Computed values

[PET-OMat-S+D3(BJ) (machine-learned potential)] Au2S4W (P-42m), +3% uniaxial strain parallel to [110]: elastic strain energy = 3.034 meV/atom, uniaxial stress (+ tensile, − compressive) = 1.412 GPa